compound & case & theory & remark & result \\
\hline
platinum cluster (n = 5) on a monolayer MoSe$_2$ support & lowest form found, unreacted with the surface & PBEsol & the same calculation in r2SCAN+rVV10 missed its lab check; the program warned about an electronic state & binding energy per atom against free atoms (positive if bound) 4.25 eV \\
4-atom Sn cluster on H-terminated Ru(0001), H in fcc sites at full monolayer coverage & lowest form found, unreacted with the surface & r²SCAN+rVV10 & this method missed its lab check & binding energy per atom against free atoms (positive if bound) 3.65 eV; energy to split into adsorbed clusters of 2 and 2 atoms 0.05 eV \\
a 6-atom Nb cluster on bare β-Si3N4(0001) & lowest form found, unreacted with the surface & HSE06+D3(BJ)//r²SCAN+rVV10 & the same calculation in r2SCAN+rVV10 missed its lab check; an atom lies within the surface; the surface is metastable, as it has a lower form & binding energy per atom against free atoms (positive if bound) 6.52 eV; energy to split into adsorbed clusters of 4 and 2 atoms -1.91 eV \\